product complex of the gas-phase protolysis Mo(N(CH₃)₂)4 + N₂H₄ → Mo(N(CH₃)₂)3(NH₂NH) + HN(CH₃)₂, singlet / PBE0-D3(BJ)//ωB97X-D3(BJ) (remark: not checked against measurements) / ΔH(298 K) relative to separated reactants -37.3 kJ/mol
rutile TiO2 [P42/mnm], Tc on Ti's site, net spin 2 μB at charge +1 and 3 μB at charge 0 / HISS (remark: depends on the cell's size; such values missed their lab check) / energy released on relaxing charge state +1 from the equilibrium geometry of charge state 0 to its own 0.98 eV / Huang–Rhys factor for lattice relaxation after the charge-state change 0 → +1, evaluated in charge state +1 21 / ħω_eff, charge state q = +1, along the +1/0 configuration coordinate 41 meV / energy released on relaxing charge state 0 from the equilibrium geometry of charge state +1 to its own 1.11 eV / Huang–Rhys factor for lattice relaxation after the charge-state change +1 → 0, evaluated in charge state 0 23 / ħω_eff, charge state q = 0, along the +1/0 configuration coordinate 41 meV
diffusion of the pair of substitutional S and a vacancy on Ni sites along the Σ9 (221)[1-10] symmetric tilt grain boundary in CsCl-type NiAl / DFT-PBEsol (remark: not checked against measurements; a path might leave an antisite behind; a lower path may exist) / activation energy for migration along [1-10] 2.12 eV / activation energy for migration along [11-4] 2.66 eV / lowest-direction migration energy relative to bulk -0.58 eV / migration barrier in the easiest direction minus the bulk's, plus the segregation energy -1.99 eV
beta-Ga₂O₃, complex formed by Fe on the Ga site and Be on the Ga site (Fe_Ga–Be_Ga), charge +1, at a 4-fold site of Ga and a 6-fold site of Ga, C1 symmetry / DFT-r2SCAN / interatomic distance d_Be–O from the defect Be, averaged over 3 adjacent O atoms 1.584 Å / total spin moment m_spin 3 μB